We ran r²SCAN on neutral interstitial helium in cotunnite-type CaH2 in Pnma, orthorhombic (24-atom cell, Ca-rich) and found that its E_form is 1.4 eV.
We ran PET-OMat-S (machine-learned potential) on a neutral Ni-on-Pd antisite in Pd2NiZn in Fm-3m (32-atom cell, from the pure elements) and found that its E_form is 0.6 eV.